DFT results

1. zinc telluride (F-43m), in shear on (111) along [11-2], other stresses relaxed: DFT (r2SCAN) lowest phonon frequency at 52.5% shear strain (small-supercell wavevectors, translational modes excluded, negative if imaginary) 0.85 THz
2. Ru (Fm-3m), under a constant hydrostatic pressure of 4 GPa, in shear on (111) along [11-2], other stresses relaxed, stress and strain counted from the hydrostatic state: DFT (r2SCAN) lowest phonon frequency at 7% shear strain (small-supercell wavevectors, translational modes excluded, negative if imaginary) 2.39 THz
3. platinum dialuminide (Fm-3m), fluorite-type structure, in compression along [100], other stresses relaxed: DFT (r2SCAN) lowest vibrational frequency of a small supercell strained 8% in compression (rigid translations removed, imaginary shown as negative) 1.64 THz, lowest vibrational frequency of a small supercell strained 10% in compression (rigid translations removed, imaginary shown as negative) 1.42 THz